Simulation summary

Cu2O(100) with 5.6 bridging OH per nm² (a model of copper's native oxide) versus amorphous SiO2 with 4.1 OH per nm², initial uptake of dicarbonyl(cyclopentadienyl)(ethyl)ruthenium with no inhibitor, precursor at 10 Pa / transition-state theory on HSE06-D3(BJ)//r²SCAN+rVV10 (no better than guessing on published processes) (remark: r2SCAN+rVV10 missed its lab check on sticking probabilities; first steps on ideal surfaces, not a film's selectivity; one patch of a glass that a learned potential made; the slab has a lower form; this approach missed its lab check on selectivity; uptake on SiO2 is rough; uptake on oxidised Cu may be too high) / log10 of the uptake rate on oxidised Cu over that on SiO2 (150 °C): -5.2 / log10 of the uptake rate on oxidised Cu over that on SiO2 (250 °C): -4.5